First-principles data

We ran PET-MAD-S 1.6 (machine-learned potential) on Sr₂Pd₂Bi₃ [C2/m] (remark: without LO-TO splitting) and found that its highest phonon wavenumber at q = 0 (without LO–TO splitting) is 124 cm-1. We ran DFT-PBEsol on Al₂MoO₆ [P4₂/mnm] (remark: without LO-TO splitting) and found that its highest phonon wavenumber at q = 0 (without LO–TO splitting) is 853 cm-1. When PtCu6 [I4/mmm] is calculated with DFT-PBEsol (remark: without LO-TO splitting), the highest phonon wavenumber at q = 0 (without LO–TO splitting) is 256 cm-1. When Y2SnN [R-3m] is calculated with MACE-MPA-0 (machine-learned potential) (remark: without LO-TO splitting), the highest phonon wavenumber at q = 0 (without LO–TO splitting) is 315 cm-1. When Au₅Cu₆Zn [Immm] is calculated with DFT-PBEsol (remark: without LO-TO splitting), the highest phonon wavenumber at q = 0 (without LO–TO splitting) is 208 cm-1. We ran EAM (force field) on CoPt₂Ni [Pmm2] (remark: without LO-TO splitting) and found that its highest phonon wavenumber at q = 0 (without LO–TO splitting) is 252 cm-1. When ordered Cs₁.₅Rb₀.₅KSb [P3m1] is calculated with DFT-r2SCAN (remark: without LO-TO splitting), the highest phonon wavenumber at q = 0 (without LO–TO splitting) is 115 cm-1. When AuAgCuIn3 [C2/m] is calculated with MACE-MPA-0 (machine-learned potential) (remark: without LO-TO splitting), the highest phonon wavenumber at q = 0 (without LO–TO splitting) is 180 cm-1. We ran MACE-MPA-0 (machine-learned potential) on ScAg2InO4 [P-3m1] (remark: without LO-TO splitting) and found that its highest phonon wavenumber at q = 0 (without LO–TO splitting) is 588 cm-1. When FeRhCo2 [I-4m2] is calculated with DFT-PBEsol (remark: without LO-TO splitting), the highest phonon wavenumber at q = 0 (without LO–TO splitting) is 266 cm-1. When Tl₂HgSiTe₄ [I4̄2m] is calculated with DFT-PBEsol (remark: without LO-TO splitting), the highest phonon wavenumber at q = 0 (without LO–TO splitting) is 321 cm-1. We ran MACE-MPA-0 (machine-learned potential) on MgCdZnSe₃ [P6₃mc] (remark: without LO-TO splitting) and found that its highest phonon wavenumber at q = 0 (without LO–TO splitting) is 294 cm-1. We ran PET-OMAD-S+D3(BJ) (machine-learned potential) on CaYCuTe₃ [P2₁/m] (remark: without LO-TO splitting) and found that its highest phonon wavenumber at q = 0 (without LO–TO splitting) is 203 cm-1. When TiCoNi₂Al₂ [Cmmm] is calculated with PET-OMat-S (machine-learned potential) (remark: without LO-TO splitting), the highest phonon wavenumber at q = 0 (without LO–TO splitting) is 330 cm-1. We ran MACE-MPA-0 (machine-learned potential) on GaSn2Sb [I-42d] (remark: without LO-TO splitting) and found that its highest phonon wavenumber at q = 0 (without LO–TO splitting) is 196 cm-1. We ran PET-OMat-S (machine-learned potential) on CaAuInGa [C2/m] (remark: without LO-TO splitting) and found that its highest phonon wavenumber at q = 0 (without LO–TO splitting) is 184 cm-1.